| formula | space group | system | functional | remark | result |
|---|---|---|---|---|---|
| Mn3CuFe2Ge6 | C2/m, no. 12 | - | PBEsol+DMFT | - | max. long-lived d moment (PM state) 2.216 Bohr magnetons; largest instantaneous d-shell moment m_inst 2.731 Bohr magnetons |
| LaYAsSb | R3m, no. 160 | neutral arsenic-on-antimony antisite defect (AsSb), supercell size: 28 atoms | DFT-HSE06 | - | DOS within ~0.4 eV of EF 0.085 states/eV per atom |
| HfTa2WC4 | R3m, no. 160 | - | DFT-HSE06 | - | heat of formation -0.61 eV per atom |
| HfFePtAl | F-43m | - | PBEsol+DMFT | - | max. long-lived d moment (PM state) 1.181 Bohr magnetons; largest instantaneous d-shell moment m_inst 1.933 Bohr magnetons |
| ScMnF5 | C2/c, no. 15 | neutral interstitial fluorine (F_i), supercell size: 28 atoms | DD-RSH-CAM | doubtful | calculated width of the largest electronic gap close to EF 3.604 eV |
| Sc4Pd2AuIn (11-20) | R-3m, no. 166 | thickness t = 9.5 Å | DFT-HSE06 | - | calculated bandgap 0.00 eV |
| Hf2CN4 (10-11) | P-3m1, no. 164 | thickness t = 5.7 Å | DFT-HSE06 | - | ⟨dNN⟩ 1.701 Å; film thickness (nucleus to nucleus) 4.443 Å; shortest interatomic distance d_min 1.222 Å |
| AgGa3Al | P63mc | (10-10) surface, 10.2 Å film | SG4 | - | work function φ 4.08 eV |
| ordered MgGa4.5Al0.5 | P4/mmm, no. 123 | neutral missing gallium atom (VGa) (site 1 of 4), supercell size: 24 atoms | optB88-vdW | - | DOS within ~0.4 eV of EF 0.392 states/eV per atom |
| Rh2PdZn3 (101) | P4/mmm, no. 123 | thickness t = 11.3 Å | r2SCAN+D3(BJ)+SOC | - | DOS within ~0.2 eV of EF 0.482 states/eV per atom |
| Cs2K2ZnSb2 | R-3m, no. 166 | neutral missing zinc atom (VZn), pure-element reservoirs, 28-atom supercell | DFT-HSE06 | doubtful: it includes the strain energy of another functional's geometry | E_f 1.26 eV |
| Sr4YTe5 | I4/m | (110) surface, 21.7 Å film | DFT-r2SCAN | - | ⟨dNN⟩ 3.191 Å; film thickness (nucleus to nucleus) 20.46 Å; shortest interatomic distance d_min 3.113 Å |
| SnWMoS6 | Cm, no. 8 | two-dimensional (2D) nanosheet, 2-layer slab | rVV10 | - | cleavage energy 0.43 J/m² |
| CuZn2P2O8 | P-1, no. 2 | - | PBEsol+DMFT | - | max. long-lived d moment (PM state) 0.865 Bohr magnetons; largest instantaneous d-shell moment m_inst 0.939 Bohr magnetons |
| MnAu2Ga (110) | Fm-3m, no. 225 | thickness t = 8.9 Å | PET-OMat-S (machine-learned potential) | - | surface energy σ 0.74 J/m² |
| MnIrCoGe | F-43m | Ag substituting for Ir, 1 in 8 | DFT-r2SCAN | - | DOS within ~0.4 eV of EF 0.256 states/eV per atom; spin polarization around the Fermi energy 75.51 %; net spin magnetisation per cell 42.05 Bohr magnetons; maximum local spin moment 3.663 Bohr magnetons |
| ordered WSe0.5Te1.5 | P-3m1, no. 164 | phosphorus-on-selenium substitution (PSe), 1 in every 8 substituted | DFT (LDA) | doubtful: the moment doesn't fit the electron count, so bands are partly filled on this k-mesh | calculated energy of the lowest unoccupied state relative to the highest occupied state 0.000 eV |
| ordered Zr0.75Ti0.25PtPd2 | I4/mmm, no. 139 | - | DFT-PBEsol | - | VRH shear modulus G 103.7 GPa; E_VRH 268.4 GPa; maximum zone-centre vibrational frequency of the computational cell 209.4 1/cm; formation energy referenced to the P4/mmm phases of ZrPtPd2 and TiPtPd2 2.987 meV per atom; Poisson's ratio (Hill) 0.294; longitudinal wave velocity of the polycrystalline aggregate 5.204 km s⁻¹ |
| Pt5NiGe3 (010) | Amm2, no. 38 | thickness t = 17.3 Å | r2SCAN+rVV10 | - | work function φ 5.11 eV |
| Cs2CdGeTe4 | I-42m | (100) surface, 9.0 Å film | DFT-HSE06 | - | calculated bandgap 2.14 eV |
| CoP2O7 | C2 | neutral P vacancy, 30-atom cell | DFT-r2SCAN | doubtful | net spin magnetisation per cell 5.999 Bohr magnetons; maximum local spin moment 1.008 Bohr magnetons |
| C15 Laves phase TaV2 | - | antimony-on-vanadium substitution (Sb_V), 1 in every 16 substituted | MS-B86bl | doubtful: it includes the strain energy of another functional's geometry | substitution energy E_sub -0.63 eV |
| SrS2 | C2/c | neutral Sr vacancy, 24-atom cell | r2SCAN+D3(BJ)-ATM | doubtful: the moment doesn't fit the electron count, so bands are partly filled on this k-mesh | net spin magnetisation per cell 1.696 Bohr magnetons; maximum local spin moment 0.114 Bohr magnetons |
| Nb2Mo3S7Se3 | Cm, no. 8 | neutral niobium-on-molybdenum antisite defect (NbMo) (next to 3 S and 3 Se), supercell size: 45 atoms | r2SCAN+D3(BJ) | - | average nearest-neighbor outward relaxation at the defect site 0.039 Å; largest host-atom relaxation distance 0.050 Å |